Simulation summary

Compound; Space group; Method; Remark; Volume [Å³ per atom]
Mn4Se3S; P-43m, #215; GAM; not the ground state; 26.7
lead magnesium chloride (PbMg2Cl6); P-31m, #162; r2SCAN; -; 25.1